DFT results

At the optB88-vdW//rev-vdW-DF2 level, the reaction Ni(CH2CHCH2)(Cp)* → Ni(cyclo[CCHCHCHCH])(CH2CHCH2)* + H* on Al/Ni-terminated NiAl(110) (remark: this method puts whole depositions too far uphill) shows a reaction energy (each species adsorbed separately) of -0.65 eV. At the optB88-vdW//rev-vdW-DF2 level, the dissociation of adsorbed HCl into adsorbed Cl and H on the Si-terminated (112) surface of tetragonal MoSi2 at an initial nitrogen coverage of 9.7 atoms/nm² (supercell area of 1.24 nm²) (remark: not checked against measurements; the surface itself rearranges; an adsorbed state may be short-lived; only a state on top of the layer, and a chemisorbed one may have been missed; the layer rearranges into a lower form than its reference; the layer has a lower arrangement that the search missed; may include a further rebuilding of the surface) shows a reaction energy (each species adsorbed separately) of -2.30 eV. According to optB88-vdW//rev-vdW-DF2, the reaction Cu(P(CH3)3)(acac)* + O* → Cu(CH3C(O)CHC(CH2)O)(P(CH3)3)* + OH* on Cu(111) (acac: acetylacetonate) (remark: this method puts whole depositions too far uphill) has a reaction energy (each species adsorbed separately) of -0.15 eV. According to r2SCAN+rVV10//rev-vdW-DF2, the reaction N2O* → NO* + N* on Ru(0001) precovered with 1.3 PhEt per nm² (1.59 nm² cell, PhEt: ethylbenzene) (remark: not checked against measurements) has a reaction energy (each species adsorbed separately) of -2.23 eV. According to ωB97M-V//r2SCAN+rVV10, the reaction Hf(NEtMe)4 → HfC12H32N4(H)* (in which the surface's O-H bond parts, with what it took from the surface in brackets; Hf(NEtMe)4 = tetrakis(ethylmethylamido)hafnium) at a full inhibitor layer of trimethoxy(propyl)silane (bound by Si(nPr)(OMe)3 + H* → SiC5H13O2* + CH4O; 2.5 per nm²) on amorphous HfO2 with 6.7 OH per 100 Å² of surface (surface cell area 1.19 nm²) (remark: not checked against measurements; one patch of a glass that a learned potential made; other bonds change too) has a reaction energy (from the separated reactants to the adsorbed products) of -0.05 eV. At the optB88-vdW//rev-vdW-DF2 level, the reaction Mo(N(CH3)2)3* → Mo(N(CH3)2)2* + N(CH3)2* on Mo(321) (remark: this method puts whole depositions too far uphill) shows a reaction energy (each species adsorbed separately) of -1.25 eV. According to r2SCAN+rVV10//rev-vdW-DF2, CH3CHCHC(CH3)O(ads) → CH3CCHC(CH3)O(ads) + H(ads) on IrAl(110) with mixed Al/Ir termination (remark: not checked against measurements) has a reaction energy (each species adsorbed separately) of -0.22 eV. At the r2SCAN+rVV10//rev-vdW-DF2 level, the reaction Rh(CH2CHCH2)2* + O* → Rh(CH2CHCH2)(CH2CHCH)* + OH* on the Rh(111) surface (remark: this method puts whole depositions too far uphill; the slab's lower magnetic state isn't used) shows a reaction energy (each species adsorbed separately) of -0.34 eV. At the r2SCAN+rVV10 level, the reaction MoCl5 → MoCl4* + Cl* on amorphous SiO2 with 4.1 OH per 100 Å² of surface (surface cell area 1.45 nm²) (remark: not checked against measurements; one patch of a glass that a learned potential made; the slab has a lower form) shows a reaction energy (from the separated reactants to the adsorbed products) of -1.03 eV. At the HSE06-D3(BJ)//r2SCAN+rVV10 level, the reaction MoO2Cl* + H2 → (MoO2Cl·H2)* (with its H-H bond parted) on amorphous MoO3 with 4.1 OH per nm² (a model of molybdenum's native oxide), carrying the product of O-H* + MoO2Cl2 → O-MoO2Cl* + HCl (surface cell area 1.46 nm²) (remark: not checked against measurements; one patch of a glass that a learned potential made; the path was followed in a higher electronic state; the precursor's own reaction is doubtful) shows a reaction energy (from the separated reactants to the adsorbed products) of -1.21 eV. According to ωB97M-V//r2SCAN+rVV10, the reaction SiHCl* → Si* + HCl(g) (elimination from an adsorbed fragment; the group's Cl leaves with one of its own H atoms) bridging neighbouring atoms of two dimers in one row (Si and Si) on otherwise H-passivated Si(001)-2×1 surface (2.36 nm² supercell) (remark: not checked against measurements; the reference surface relaxed to a lower form) has a reaction energy (to the separated products) of 2.34 eV, a reaction energy (to the adsorbed products, before desorption) of 2.18 eV and a desorption energy of the gaseous product of 0.16 eV. At the r2SCAN+rVV10//rev-vdW-DF2 level, HfHCl(ads) → HfCl(ads) + H(ads) on HfN(100) with mixed Hf/N termination (remark: this method puts whole depositions too far uphill; the program warned about an electronic state) shows a reaction energy (each species adsorbed separately) of 0.86 eV.